Compound & Case & Theory & Result \\
\hline
product complex of the gas-phase reaction Hf(MeCp)2(CH3)2 + SiH(NH2)3 → HfH(MeCp)2(CH3) + Si(CH3)(NH2)3 & singlet; second reactant: a molecular model of a hydride on nitride; surface modeled: silicon nitride & ωB97X-D3(BJ) & distance between the Si and C atoms that become bonded in the reaction 1.86 angstrom; Si-C Mayer bond order (bond formed by the reaction) 1.16 \\
second intermediate in the aqueous cleavage of the Si-C bond of SiF3-CH=CH2 (a cluster model of a low-k film, as made or after a plasma) by water & 3 further explicit waters, in pure water, associative path; at this point: adduct & B3LYP-D4/C-PCM & silicon–carbon separation along the bond to the leaving group 1.870 angstrom; Si–O distance to the incoming group 1.701 angstrom; angle between the newly formed bond and the leaving-group bond 122 ° \\
reactant complex of the gas-phase protolysis SiF(CH3)2(N(CH3)2) + HF → SiF2(CH3)(N(CH3)2) + CH4 & calculated as a singlet & ωB97X-D3(BJ) & Si–C separation for the bond that undergoes scission in the reaction 1.85 angstrom; Mayer bond order of the Si–C bond broken in the reaction 1.16; H–F separation for the bond that undergoes scission in the reaction 0.98 angstrom; Mayer bond order of the H–F bond broken in the reaction 0.85; distance between the Si and F atoms that become bonded in the reaction 3.34 angstrom; Si-F Mayer bond order (bond formed by the reaction) 0.05 \\
the gas-phase protolysis Si(CH3)3(N(CH3)2) + CH3CH2OH → Si(CH3)2(N(CH3)2)(OCH2CH3) + CH4 & - & ωB97X-D3(BJ) & bond length r(Si–C) (reactant 1, reacting bond) 1.87 angstrom; first-reactant Mayer bond order for the Si–C bond that undergoes reaction 1.13; Hirshfeld charge q_Si in reactant 1 0.41 e; second reactant's reacting H–O bond length 0.96 angstrom; MBO of the reacting H–O bond in reactant 2 0.98 \\
first transition state in the aqueous cleavage of the Si-C bond of SiF3-CH2Si(OH)3 (a cluster model of SiC or SiCO) by HF & 3 further explicit waters, etchant at 1 mol/L, associative path; at this point: Si-F forms and H transfer & B3LYP-D4/C-PCM & silicon–carbon separation along the bond to the leaving group 1.834 angstrom; imaginary frequency (absolute value) 233 cm-1; Si-F distance (forming bond) 2.325 angstrom; angle between the forming bond and the leaving-group bond 85 ° \\